Calculated properties

crystal; system; theory; remark; log10 of the net rate per site in s⁻¹ at 150 °C, for this reaction in the absence of competing ones; log10 of the net rate per site in s⁻¹ at 250 °C, for this reaction in the absence of competing ones; log10 of the net rate per site in s⁻¹ at 350 °C, for this reaction in the absence of competing ones; log10 of the net rate per site in s⁻¹ at 450 °C, for this reaction in the absence of competing ones
Si0.5Ge0.5(100)-(2×1), with one H on each dimer atom; "reaction BuSH → SBu* + H* (by S-H scission, opening one of the surface's Si-Ge bonds; BuSH = butanethiol), 1.22 nm² cell, gas at 10 Pa"; transition-state theory on HSE06-D3(BJ)//r2SCAN+rVV10; "r2SCAN+rVV10 missed its lab check on sticking probabilities; a higher saddle may lie on the way; one random arrangement of the alloy; the product can fall back, so it assumes a further step that takes 1 s; the saddle covers only part of the step"; -9.7; -8.1; -7.6; -8.3